Calculated properties

## copper (space group Fm-3m), Al-Si complex formed by replacing two Cu atoms with one Al and one Si, 108-site supercell, 3.61 Å apart, on lattice sites 3.57 Å apart, sharing 4 host neighbours
r2SCAN meta-GGA results
minimum Si-Cu distance: 2.51 Å
Si off-site displacement: 0.02 Å